Simulation summary

We ran DFT (r2SCAN) on O7Pa2U [R-3m] and found that its shortest Pa–O bond length is 2.09 Å and its shortest U–O bond length is 2.31 Å. We ran r2SCAN+rVV10 on C14H17ClO3S [P2_1] and found that its VB1–VB2 splitting is 0.00 eV. We ran DFT (r2SCAN) on Cu4Ge3Sr2Zn [P-4m2] and found that its shortest Cu–Ge bond length is 2.48 Å, its shortest Cu–Zn bond length is 2.49 Å and its shortest Sr–Ge bond length is 3.24 Å. We ran r2SCAN+rVV10 on AuPRbS2Se [C2/m] and found that its principal component of the electric field gradient at the rubidium site is -1.91 ×10²¹ V/m², its asymmetry parameter η of the Rb EFG tensor is 0.37, its size of the Rb NMR quadrupolar coupling C_Q is 6.15 MHz, its Rb NQR frequency ν_NQR (highest line) is 3.14 MHz, its principal component of the electric field gradient at the phosphorus site is -1.68 ×10²¹ V/m² and its asymmetry parameter η of the P EFG tensor is 0.36. When TaNb2Mn9 [R-3m] is calculated with DFT (r2SCAN), the magnetic moment per atom is 0.00 μB per atom. When Dy2Mo3O10(SeO3)2·H2O [P2_1/m] is calculated with DFT (r2SCAN), the m_e* is 2.00 m_e. When La3Ni6Zn2 [Im-3m] is calculated with DFT (r2SCAN), the reflectivity for light of wavelength 450 nm is 58 %, the reflectivity for light of wavelength 550 nm is 60 %, the reflectivity for light of wavelength 633 nm is 62 % and the reflectivity for light of wavelength 650 nm is 63 %. When Sc5HfAs6 [C2/m] is calculated with DFT (r2SCAN), the formation energy is -1.54 eV per atom. When AgCuCl4 [C2/c] is calculated with r2SCAN+rVV10 shifted to the HSE06 gap, the refractive index at 589 nm for light polarized along a is 0.71, the refractive index along c* at a wavelength of 589 nm is 1.81 and the index of refraction along b at a wavelength of 589 nm is 2.61. When BaCr2O14P4 [P-1] is calculated with r2SCAN+U, the average Bader volume per Ba atom is 24.9 Å3, the average Bader volume per Cr atom is 7.6 Å3, the average Bader volume per P atom is 2.8 Å3 and the average Bader volume per O atom is 15.0 Å3. When AuC2GaSc4 [P-6m2] is calculated with DFT (r2SCAN), the magnetic moment per atom is 0.03 μB per atom. When CFe2GeSc [Cmcm] is calculated with DFT (r2SCAN), the principal component of the electric field gradient at the germanium site is -7.06 ×10²¹ V/m², the asymmetry parameter η of the Ge EFG tensor is 0.63, the size of the Ge NMR quadrupolar coupling C_Q is 33.4 MHz, the Ge NQR frequency ν_NQR (highest line) is 5.39 MHz, the principal component of the electric field gradient at the carbon site is -2.67 ×10²¹ V/m² and the asymmetry parameter η of the C EFG tensor is 0.21.